DFT results

[ωB97X-D3(BJ)] reactant complex of the gas-phase ligand exchange Ti(N(CH3)2)3Cp + Al(CH3)3 → Ti(N(CH3)2)2(CH3)Cp + Al(N(CH3)2)(CH3)2, spin multiplicity 1: Al-N distance (bond that the reaction forms) = 2.05 Å, Al-N Mayer bond order (bond that the reaction forms) = 0.44
[ωB97X-D3(BJ)] product complex of the gas-phase ligand exchange Nb(N(CH3)2)5 + Al(CH3)3 → Nb(N(CH3)2)4(CH3) + Al(N(CH3)2)(CH3)2, spin multiplicity 1: Al-N distance (bond that the reaction forms) = 1.94 Å, Al-N Mayer bond order (bond that the reaction forms) = 0.62
[B3LYP-D4/C-PCM] TS2 (AlCl2(H2O)-NH2 + HBr, Al–N cleavage, AlN cluster model, aq.), 3 further explicit waters, etchant at 1 mol/L, its parts already together, a path on which the metal first binds the new group; at this point: Al-N breaks and H transfer: Al-N distance (bond to the leaving group) = 2.875 Å, magnitude of the imaginary frequency = 184 cm-1
[ωB97X-D3(BJ)] intermediate of the gas-phase ligand exchange Nb(N(CH3)2)5 + AlH(CH3)2 → NbH(N(CH3)2)4 + Al(N(CH3)2)(CH3)2, spin multiplicity 1, containing both the breaking and the forming bonds: Al-N distance (bond that the reaction forms) = 1.94 Å, Al-N Mayer bond order (bond that the reaction forms) = 0.63